DFT results

compound	space group	system	theory	remark	result
zinc blende ZnO doped with 8.33% Co on the cation sites	-	0 GPa, Zn44Co4O48 quasirandom supercell, single configuration	DFT-PBEsol	not checked against measurements; a structure has almost no gap, so the k-mesh may be too coarse; an electronic state is unsure	total energy relative to the wurtzite structure 10.4 meV per formula unit
the gas-phase oxygen transfer RhH(PF3)3 + N2O → RhH(O)(PF3)3 + N2	-	-	ωB97M-V//ωB97X-D3(BJ)	this method missed its lab check on transition metals' reaction enthalpies; a species has a lower, rearranged form; a species is a high-lying triplet, not what would really form	ΔrH(298 K) 3.2 kJ/mol; reaction Gibbs energy ΔrG at 100 °C and 1 bar 0.1 kJ/mol; reaction Gibbs energy ΔrG at 200 °C and 1 bar -0.6 kJ/mol; reaction Gibbs energy ΔrG at 300 °C and 1 bar -1.4 kJ/mol; reaction Gibbs energy ΔrG at 400 °C and 1 bar -2.2 kJ/mol
In2O3:Se (Ia-3, 6.25% of In sites, [Se] = 1.9×10²¹ cm⁻³)	-	neutral dopant in a periodic supercell, site coordinated by 6 O, undoped r2SCAN lattice parameters, site symmetry 1, without SOC	TASK on r2SCAN geometries	not checked against measurements; another form is close in energy, and other methods may prefer it	calculated mean position of the second-lowest impurity band in the band gap with respect to the valence band top 0.65 eV; calculated bottom of the second-lowest impurity band in the gap above the valence band edge 0.44 eV; calculated upper edge of the second-lowest in-gap impurity band relative to the VBM 0.70 eV; band filling of the second-lowest impurity band inside the gap 100 %; Se weight of the second-lowest in-gap impurity band 15 %; share of the second-lowest impurity band in the gap residing on Se's neighboring atoms 67 %
H penetration into NiSi(111) (Ni/Si termination)	-	cell convention b < a < c, the least tightly bound atom in a 10.4 H/nm² overlayer (8 per cell), the others kept adsorbed, most stable site with d ≤ 2.15 Å → most stable site with 2.15 Å ≤ d ≤ 4.3 Å, d the depth	RPBE on rescaled rev-vdW-DF2 geometries	not checked against measurements; not the effective barrier, as the route passes a lower minimum that would trap the atom	energy of the saddle point relative to the starting site, without zero-point energy 0.84 eV
interstitial O near the interface of amorphous HfO2 on monolayer WS2	-	0.1 Å into the monolayer WS2 from interface 1, bonded to 1 S at charge 0, bonded to 1 H + 1 Hf at charge -2	HSE06+D3(BJ)	one site in one model; the defect moves or rebonds away from this site; this method missed its lab check; includes rebonding	1D configuration coordinate offset ΔQ, charge states 0/-2 9.5 amu^½ Å
adsorbate-free hexagonal-phase La2O3(0001)	-	ordered monolayer of the sulfonic acid C18H38O3S (R-SO3H → RSO3* + H*, R = octadecyl, H* on a surface anion), 3.74 molecules/nm², 2 per cell	rev-vdW-DF2	not checked against measurements; includes a rearrangement of the surface	grafting energy per molecule from the vapour onto the ungrafted surface (favourable when negative) -4.01 eV; grafting energy per unit area from the vapour onto the ungrafted surface (negative = favourable) -15.0 eV/nm²
Si(001)-2×1 with all other surface sites capped by H	-	band of the antisymmetric Si-C stretch of C bonded to four Si (mixed with the rock of SiH3 bonded to C; the higher in wavenumber of 2 such; 2 modes per cell) at the reacting site after the step Si2H6(g) → SiH3* + SiH3* (at the two atoms of one dimer (bare Si and bare C)), A_cell = 2.4 nm²	r2SCAN+rVV10	not checked against measurements; the product may have lower forms	absolute IR intensity A per cell (E-field perpendicular to the surface) 7.9 km/mol
zinc-blende aluminium arsenide	#216	Ti on the Al site, charge +1, atom: Al with 4 As at 2.45 to 2.50 Å, 4.0 Å from the defect	PBEsol ΔSCF on r2SCAN geometries	such values missed their lab check, which had only other elements; one k-point can split like atoms by about 0.3 eV	ΔEB(Al 2p) relative to the perfect crystal 0.33 eV
amorphous GaZnO_x (Ga/Zn = 2/1)	-	O atom (bonded to 2 Ga and 1 Zn; to 3 Ga and 1 Zn without the defect; 3.06 Å from the defect) at an O vacancy (charge +2; the missing O was bonded to 2 Ga and 1 Zn; nearest metals Ga at 2.1 Å, Zn at 2.1 Å, Ga at 2.5 Å, Zn at 2.8 Å and Ga at 3.1 Å)	HSE06 on r2SCAN geometries	such values missed their lab check; a learned potential made the glass; includes a lasting rearrangement of the glass	¹⁷O C_Q 4.25 MHz
alpha-niobium(IV) oxide	#88	P on the O site, occupying 16f with 3 Nb neighbours at an average 2.04 Å	r2SCAN with HSE06 band edges	a lower state may be missing; this method missed its lab check	most positive thermodynamically stable charge state 1 e; lowest thermodynamically stable charge state -1 e
the reaction CH3OH* + Cl* → CH3O* + HCl* on Ru(0001) precovered with 5.9 Cl per nm²	-	1.02 nm² cell	rev-vdW-DF2	the saddle has no imaginary mode on a rigid slab; the barrier may be too low, as DFT didn't follow the whole path; DFT didn't follow the whole path; the saddle is mainly another motion than the bond's breaking	O–H distance in the transition state, breaking bond 1.06 Å; length of the forming H-Cl bond in the transition state 1.76 Å; total net Bader charge of the adsorbed species in the TS geometry -0.54 e; ZPVE correction to the forward barrier height -0.07 eV
N at the Σ5 (210)[001] symmetric tilt grain boundary in fcc Ag	-	one solute atom per 0.75 nm²	DFT-PBEsol	the same calculation in r2SCAN missed its lab check	E_seg at the most stable segregation site, relative to an interstitial site in bulk Ag (negative if bound) -0.54 eV
rutile germanium(IV) oxide	#136	Zn on the Ge site, charge -1, spin 1/2, about D2h symmetry, nucleus: O with 2 Ge at 1.80 Å and 1 Zn at 2.02 Å, 2.02 Å from the atom with the most spin, mean of 2 alike	r2SCAN on HSE06 geometries	in a test radical the isotropic part was over 25% off the all-electron value	¹⁷O isotropic hyperfine coupling constant 5.74 MHz; ¹⁷O dipolar hyperfine coupling T (A∥ = a_iso + 2T) 0.15 MHz
the reaction HCl* → Cl* + H* on Si-terminated NiSi2(111) precovered with 5.2 Cl per nm²	-	1.15 nm² cell	harmonic transition-state theory on RPBE//rev-vdW-DF2	any barrier to entering the layer is left out	log10 of the reactive sticking coefficient at 300 °C, neglecting site blocking by the layer -6.0
gas-phase ligand-exchange TS for PtH(CH3)(CO)2 + BH3 → PtH2(CO)2 + BH2CH3	-	on the singlet potential energy surface	ωB97X-D3(BJ)	-	distance between the Pt and C atoms of the bond being broken 2.17 Å; Mayer bond order (MBO) of the Pt–C bond being broken 0.69; distance between the B and H atoms of the bond being broken 1.24 Å; Mayer bond order (MBO) of the B–H bond being broken 0.88; forming Pt–H bond length 2.14 Å; Mayer bond order of the incipient Pt···H bond 0.06
cuprite (red copper oxide)	-	Cl on the O site, net spin moment: 0 μB for charge +1, 1 μB for charge 0	HISS	it has rearranged away from the named sites; one charge is never the lowest (negative U); one vibration describes it poorly; such barriers missed their lab check, and real ones can be far lower	classical hole trapping barrier from configuration-coordinate potential energy curves, defect charge 0 before capture 1.20 eV
RhCl3 on the (111) surface of rhodium precovered with 9.9 oxygen atoms per nm²	-	lateral cell area: 1.01 nm²	optB88-vdW//rev-vdW-DF2	the same calculation in rev-vdW-DF2 missed its lab check on clean surfaces; the layer rearranges into a higher form than its reference, and a lower one may exist; the search may have missed a lower arrangement of the layer	adsorption energy ΔE_ads (exothermic negative) -2.48 eV
zinc-blende ZnTe	-	-	DFT-PBEsol	-	isotropic on-site force constant of Te 7.6 eV/Å²
borosilicate glass with four B to 15 Si (modelled as Si30B8O72)	-	reaction B-O + HCl → B-Cl + H-O of one molecule with one B-O bond, at one 1.36 Å bond picked as typical, with the attacked B bonded to 3 O, and the leaving O to 1 B and 1 Si at an angle of 149° to the bond	r2SCAN on r2SCAN+rVV10 geometries	not checked against measurements; the glass is a bond-switching model	energy of the unreacted molecule adjacent to the bond vs. the isolated molecule and guest-free glass -0.02 eV
clean α-Al2O3(0001)	-	surface Al atom (bonded to 3 O, and to N of the adsorbate; 0.4 Å above the adsorbate-free surface's top heavy atom) beside intact adsorbed NH, coverage = 0.73/nm2	HSE06 ΔSCF on r2SCAN+rVV10 geometries	its calibration, in a metal, may not carry over	Al 2p3/2 core-level binding energy (CLBE, from the surface's pre-adsorption vacuum level, aligned to one measured peak) 78.61 eV
amorphous GaZnO_x (Ga/Zn = 1/5)	-	Zn atom (bonded to 4 O; 2.96 Å from the defect) at an O vacancy holding one H (charge -1; as H on metal; the missing O was bonded to 4 Zn; nearest metals Zn at 1.6 Å, Zn at 1.7 Å, Zn at 1.7 Å, Zn at 2.2 Å and Zn at 3.5 Å)	DFT-r2SCAN	such values missed their lab check; a learned potential made the glass; metals trap two of the electrons, and in HSE06 such forms are almost never as stable as charge +1	⁶⁷Zn NMR quadrupolar coupling parameter C_Q 32.0 MHz; EFG asymmetry parameter η 0.25
low-density a-InGaZnO4 model with ρ = 5.24 g·cm⁻³	-	H atom (neighbours Zn at 1.56 Å (which has 2 O), Zn at 1.99 Å (4 O); nearest O at 2.50 and 2.64 Å) at an O vacancy with one H 2.5 Å away (charge 0; as H on metal; the missing O was bonded to 1 Ga and 2 Zn; the metals nearest to the vacant site are Ga at 1.7 Å, Zn at 1.8 Å, Zn at 2.2 Å, Ga at 3.5 Å and Zn at 3.6 Å)	DFT-r2SCAN	not checked against measurements; a learned potential made the glass; this form is never the stable one in HSE06	isotropic ¹H HFCC 75.5 MHz; weakest principal hyperfine coupling to the hydrogen-1 nucleus 73.3 MHz; ¹H hyperfine interaction along the principal axis of second-strongest coupling 73.7 MHz; ¹H hyperfine coupling tensor principal component (largest in magnitude) 79.4 MHz
O split-off from surface-bound PtO(cod) on Pt(111), leaving Pt(cod)* and O*	-	cod: 1,5-cyclooctadiene	RPBE//rev-vdW-DF2	-	forward activation barrier from the adsorbed reactant 0.25 eV
an O vacancy with added N near the interface of amorphous SiO2 on amorphous InGaZnO4	-	6.4 Å into the amorphous InGaZnO4 from interface 1	DFT-HSE06	one site in one model; a nearby site is lower; a lower state of another sort isn't counted; a lower structure may be missing; the defect moves or rebonds away from this site; includes a wider rearrangement of the stack; an unsure charge correction; not checked against measurements	detachment energy of nitrogen as a free atom when the Fermi level lies at the valence band edge of amorphous InGaZnO4 9.94 eV; E_bind of N (isolated-atom reference, positive = stable against loss of the atom), EF at mid-gap of amorphous InGaZnO4 6.00 eV